DFT results

According to PBE0@PBE, a (11-20)-oriented trigonal BaAg2S2 surface [P-3m1, trigonal] (d_slab = 6.5 Å) has an E_vac − E_CBM of 2.12 eV.
At the r2SCAN level, a (010)-oriented monoclinic PtGeO3 surface [Cc, monoclinic] (d_slab = 11.7 Å) shows an E_vac − E_CBM of 5.31 eV.
At the PBE level, a (11-20)-oriented film of Ge3C (around 7 angstroms thick, outermost germanium swapped out for silicon) shows an E_vac − E_CBM of 4.46 eV.
At the PBE level, a (10-11)-oriented T2-MgAl2C2 surface (d_slab = 7.9 Å) shows an E_vac − E_CBM of 2.16 eV.
At the PBE+D3 level, a substitutional phosphorus atom in a sheet of C (dopant: P, 3.12%) shows an E_vac − E_CBM of 4.27 eV.
According to LDA, the (11-20) surface of alpha-NaFeO2-type SrHfN2 [R-3m] (8.2 Å film) has an E_vac − E_CBM of 2.45 eV.
According to PBE, a (110)-oriented cubic TiPtSi surface [F-43m, cubic] (d_slab = 8.3 Å) has an E_vac − E_CBM of 4.07 eV.
At the PBE level, the (110) surface of chalcopyrite AgGaS2 [I-42d] (4.1 Å film) shows an E_vac − E_CBM of 3.90 eV.
According to PBEsol, a (010)-oriented monoclinic In4GaAlN6 surface [Cm, monoclinic] (d_slab = 15.3 Å) has an E_vac − E_CBM of 4.60 eV.
According to LDA, a (010)-oriented monoclinic SnGe2N4 surface [P21/m, monoclinic] (d_slab = 8.0 Å) has an E_vac − E_CBM of 5.72 eV.
According to LDA, a 2D sheet of monoclinic WMoSeTe3 [Pm, monoclinic] (2L) (remark: doubtful) has an E_vac − E_CBM of 4.38 eV.
At the PBE0@PBE level, a (11-20)-oriented AlN surface (d_slab = 9.4 Å) shows an E_vac − E_CBM of 2.23 eV. Experiment gives AlN (P63mc) an electron affinity of 1.9 eV.